α-alumina, Zr<sub>Al</sub>-C<sub>Al</sub> complex, charge +2, C3 symmetry, local vibrational mode: the highest of 2, 2-fold degenerate / PBEsol at r²SCAN's lattice (remark: its lab check passed, but had no case like this) / harmonic frequency 1395 1/cm
HfO2 in Pca21, C on O's site next to F on O's site, in its lowest form at each charge / r²SCAN (remark: not checked against measurements) / lowest eigenvalue of the elastic dipole tensor in charge state +1, with the Fermi level at the VBM (positive for lattice expansion) 3.4 eV / elastic dipole P<sub>mid</sub> (intermediate eigenvalue, positive for outward expansion of the crystal), charge +1, E<sub>F</sub> = VBM 10.8 eV / P<sub>max</sub>(q = +1, E<sub>F</sub> = E<sub>VBM</sub>), largest eigenvalue of the elastic dipole tensor (positive = expansion) 15.5 eV
amorphous InGaZnO4 (cooled at 270 K/ps), O atom (bonded to 3 In; to 3 In and 1 Zn without the defect; 1.86 Å from the defect) at an O vacancy holding two H (charge +2; as one H on metal and a hydroxyl; the missing O was bonded to 1 In, 1 Ga and 2 Zn; nearest metals Ga at 1.8 Å, Zn at 2.1 Å, In at 2.3 Å, Zn at 2.5 Å and Zn at 3.3 Å) / r²SCAN (remark: such values missed their lab check; a learned potential made the glass) / electric quadrupole coupling constant C_Q of the O-17 nucleus 4.02 MHz / quadrupolar asymmetry 0.51
silicon-I, F<sub>i</sub>-Zn<sub>Si</sub> complex, charge +1, spin 1, about Cs symmetry, nucleus: Si with 3 Si at 2.32 to 2.34 Å and 1 Zn at 2.44 Å, with the most spin / DD-PBE0 on HSE06 geometries (remark: the ground state is unsure; not fully relaxed; sensitive to the k-mesh; the isotropic part lacks core polarization) / ²⁹Si isotropic hyperfine coupling constant -17.3 MHz / anisotropic ²⁹Si hyperfine constant b (A∥ = a + 2b) -14.2 MHz
NH3 adsorbed on Ru(0001) precovered with 1.3 PhEt per nm², 1.59 nm² cell, PhEt: ethylbenzene / rev-vdW-DF2 / net Bader charge of the adsorbate 0.10 e / work-function difference between the surface with and without the adsorbate -0.33 eV / maximum harmonic vibrational wavenumber of the adsorbate 3423 1/cm
H-transfer step from adsorbed CH<sub>2</sub>C(C)CH<sub>2</sub> to the Mo(111) surface, CH<sub>2</sub>C(C)CH<sub>2</sub>* → CH<sub>2</sub>C(C)CH* + H* / optB88-vdW//rev-vdW-DF2 (remark: not checked against measurements) / ΔE<sub>rxn</sub> (species adsorbed separately) -0.33 eV
hydroxylated α-cristobalite SiO<sub>2</sub>(101) with 4.9 single silanols per nm², etch step (*O)3Si(OH) + HF(g) → (*O)3SiF + H2O(g) (HF replacing OH), 1.63 nm^2 surface supercell / HSE06-D3(BJ)//r²SCAN+rVV10 (remark: not checked against measurements) / adsorption energy of the reactant in the initial state, negative when bound -0.65 eV / reaction energy ΔE = E(separated products) − E(separated reactants) -0.23 eV / best-site net reaction energy including product desorption, relative to the separated reactants -0.32 eV / ΔE from separated reactants to adsorbed products, prior to desorption -0.58 eV / energy of the desorbed gaseous product relative to its adsorbed state 0.35 eV
HfSn in P213, r2SCAN structure / LAK (remark: the lattice has imaginary phonons at 295 K in one or more functionals) / Sharvin conductance per unit area through the (001) plane 0.491 ×10¹⁵ S/m² / Sharvin conductance per unit area through the (110) plane 0.493 ×10¹⁵ S/m² / Sharvin conductance per unit area through the (111) plane 0.492 ×10¹⁵ S/m²